Formula, Symmetry, System, Method, Remark, Hole mass (harmonic mean over directions) [m_e]
beta-zinc pyrovanadate, "C2/m, monoclinic", -2.4% uniaxial strain along [100], PBEsol, doubtful, 2.735